First-principles data

We ran r2SCAN meta-GGA on an O atom (of a hydroxyl; neighbours Ga at 2.07 Å (which has 5 O), Ga at 2.23 Å (6 O), In at 2.26 Å (6 O); H at 0.984 Å; 0.98 Å from the defect) at interstitial H (charge -1; as a hydroxyl; nearest metals Ga at 2.5 Å, In at 2.7 Å, Ga at 2.7 Å, In at 2.9 Å and Ga at 3.1 Å) in amorphous multicomponent oxide with In, Ga and Zn cations in a mole ratio of 3:1:1 (remark: such values missed their lab check; a learned potential made the glass; it may ionize in a larger cell; metals trap two of the electrons, and in HSE06 such forms are almost never as stable as charge +1; includes a lasting rearrangement of the glass) and found that its quadrupole coupling C_Q of ¹⁷O is -6.09 MHz and its field-gradient asymmetry η is 0.15. When an O atom (bonded to 3 Ga and 1 Zn; 3.32 Å from the defect) at interstitial H (charge +1; as a hydroxyl; nearest metals Ga at 2.4 Å, Zn at 2.6 Å, Ga at 2.7 Å, Zn at 2.9 Å and Ga at 3.1 Å) in amorphous oxide of Ga and Zn in the atomic ratio 1:1 is calculated with r2SCAN meta-GGA (remark: such values missed their lab check; a learned potential made the glass), the quadrupole coupling C_Q of ¹⁷O is 3.81 MHz and the field-gradient asymmetry η is 0.66. We ran HSE06 on r2SCAN geometries on an O atom (bonded to 2 In and 2 Zn; 2.76 Å from the defect) at interstitial H (charge -1; as a hydroxyl; nearest metals Zn at 2.5 Å, Zn at 2.7 Å, In at 2.8 Å, In at 2.8 Å and In at 3.0 Å) in amorphous oxide of In and Zn in the atomic ratio 1:1 (remark: such values missed their lab check; a learned potential made the glass; it may ionize in a larger cell; metals trap two of the electrons, and in HSE06 such forms are almost never as stable as charge +1) and found that its quadrupole coupling C_Q of ¹⁷O is -2.31 MHz. When an O atom (bonded to 4 Zn; 2.97 Å from the defect) at an O vacancy holding one H (charge +1; as H on metal; the missing O was bonded to 1 Ga and 2 Zn; nearest metals Zn at 1.8 Å, Ga at 1.8 Å, Ga at 2.8 Å, Zn at 2.9 Å and Zn at 3.4 Å) in amorphous multicomponent oxide with In, Ga and Zn cations in a mole ratio of 1:3:6 is calculated with r2SCAN meta-GGA (remark: such values missed their lab check; a learned potential made the glass; the sign means little, as η is near 1), the quadrupole coupling C_Q of ¹⁷O is 1.10 MHz and the field-gradient asymmetry η is 0.93. We ran r2SCAN meta-GGA on an O atom (bonded to 1 In and 2 Ga; 2.87 Å from the defect) at an O vacancy (charge 0; the missing O was bonded to 3 Ga; nearest metals Ga at 1.4 Å, Ga at 1.7 Å, Ga at 2.8 Å, Ga at 3.1 Å and Ga at 3.3 Å) in amorphous oxide of In and Ga in the atomic ratio 1:5 (remark: such values missed their lab check; a learned potential made the glass; includes a lasting rearrangement of the glass) and found that its quadrupole coupling C_Q of ¹⁷O is 6.16 MHz and its field-gradient asymmetry η is 0.18. We ran HSE06 on r2SCAN geometries on an O atom (bonded to 4 Zn at 1.95 to 2.01 Å) in amorphous Ga-Zn oxide (Ga:Zn = 1:2) (defect-free, quenched sample 6) (remark: such values missed their lab check; a learned potential made the glass) and found that its quadrupole coupling C_Q of ¹⁷O is 2.93 MHz. We ran HSE06 on r2SCAN geometries on an O atom (bonded to 4 In at 2.12 to 2.22 Å) in amorphous In-Zn oxide (In:Zn = 2:1) (defect-free, quenched sample 7) (remark: such values missed their lab check; a learned potential made the glass) and found that its quadrupole coupling C_Q of ¹⁷O is 3.47 MHz. When an O atom (bonded to 4 In at 2.12 to 2.39 Å) in amorphous oxide of In and Zn in the atomic ratio 5:1 (defect-free, quenched sample 3) is calculated with r2SCAN meta-GGA (remark: such values missed their lab check; a learned potential made the glass; the sign means little, as η is near 1), the quadrupole coupling C_Q of ¹⁷O is 2.68 MHz and the field-gradient asymmetry η is 0.99. We ran r2SCAN meta-GGA on an O atom (bonded to 2 In and 1 Ga at 1.86 to 2.20 Å) in amorphous multicomponent oxide with In, Ga and Zn cations in a mole ratio of 2:3:1 (defect-free, quenched sample 4) (remark: such values missed their lab check; a learned potential made the glass) and found that its quadrupole coupling C_Q of ¹⁷O is 5.08 MHz and its field-gradient asymmetry η is 0.25. When an O atom (bonded to 1 In and 2 Ga; 3.58 Å from the defect) at an O vacancy holding one H (charge +1; as H on metal; the missing O was bonded to 1 In and 2 Zn; nearest metals Zn at 1.9 Å, Zn at 2.0 Å, In at 2.1 Å, In at 3.3 Å and Ga at 3.4 Å) in amorphous multicomponent oxide with In, Ga and Zn cations in a mole ratio of 3:1:2 is calculated with r2SCAN meta-GGA (remark: such values missed their lab check; a learned potential made the glass), the quadrupole coupling C_Q of ¹⁷O is 4.32 MHz and the field-gradient asymmetry η is 0.58. When an O atom (bonded to 3 In and 1 Zn; 3.25 Å from the defect) at an O vacancy (charge 0; the missing O was bonded to 1 In, 1 Ga and 1 Zn; nearest metals Zn at 1.6 Å, Ga at 1.6 Å, In at 2.2 Å, Ga at 3.2 Å and Ga at 3.7 Å) in amorphous multicomponent oxide with In, Ga and Zn cations in a mole ratio of 3:2:1 is calculated with r2SCAN meta-GGA (remark: such values missed their lab check; a learned potential made the glass; the sign means little, as η is near 1), the quadrupole coupling C_Q of ¹⁷O is -2.56 MHz and the field-gradient asymmetry η is 0.90. We ran HSE06 on r2SCAN geometries on an O atom (bonded to 3 Ga; 3.42 Å from the defect) at an O vacancy with one H 2.3 Å away (charge -1; as H on metal; the missing O was bonded to 3 Ga; the metals nearest to the vacant site are Ga at 1.0 Å, Ga at 1.7 Å, Ga at 3.0 Å, Ga at 3.5 Å and Ga at 3.6 Å) in Ga2O3 with an amorphous structure (remark: such values missed their lab check; a learned potential made the glass; metals trap two of the electrons; includes a lasting rearrangement of the glass) and found that its quadrupole coupling C_Q of ¹⁷O is 6.34 MHz. We ran r2SCAN meta-GGA on an O atom (bonded to 1 In and 3 Zn; 3.66 Å from the defect) at interstitial H (charge -1; as a hydroxyl; nearest metals Zn at 2.4 Å, Zn at 2.9 Å, In at 2.9 Å, Zn at 2.9 Å and In at 3.0 Å) in amorphous In-Zn oxide (In:Zn = 1:3) (remark: such values missed their lab check; a learned potential made the glass; it may ionize in a larger cell; metals trap two of the electrons, and in HSE06 such forms are almost never as stable as charge +1; includes a lasting rearrangement of the glass) and found that its quadrupole coupling C_Q of ¹⁷O is -1.54 MHz and its field-gradient asymmetry η is 0.89. When an O atom (bonded to 1 In and 2 Ga; 2.63 Å from the defect) at interstitial H (charge -1; as H on metal; nearest metals Ga at 1.7 Å, Zn at 1.8 Å, Ga at 2.8 Å, Ga at 3.0 Å and Ga at 3.1 Å) in amorphous In-Ga-Zn oxide (In:Ga:Zn = 1:4:1) is calculated with r2SCAN meta-GGA (remark: such values missed their lab check; a learned potential made the glass; usually not the lowest form at this charge), the quadrupole coupling C_Q of ¹⁷O is 6.08 MHz and the field-gradient asymmetry η is 0.41. When an O atom (bonded to 1 In, 2 Ga and 1 Zn; to 1 In and 2 Ga without the defect; 3.04 Å from the defect) at interstitial H (charge -1; as H on metal; nearest metals Zn at 1.6 Å, Ga at 2.2 Å, Ga at 2.6 Å, Ga at 3.0 Å and Zn at 3.1 Å) in amorphous multicomponent oxide with In, Ga and Zn cations in a mole ratio of 1:1:4 is calculated with HSE06 on r2SCAN geometries (remark: such values missed their lab check; a learned potential made the glass; usually not the lowest form at this charge; includes a lasting rearrangement of the glass), the quadrupole coupling C_Q of ¹⁷O is 4.23 MHz. When an O atom (bonded to 3 Ga at 1.81 to 2.14 Å) in amorphous oxide of Ga and Zn in the atomic ratio 5:1 (defect-free, quenched sample 7) is calculated with r2SCAN meta-GGA (remark: such values missed their lab check; a learned potential made the glass), the quadrupole coupling C_Q of ¹⁷O is 3.54 MHz and the field-gradient asymmetry η is 0.66.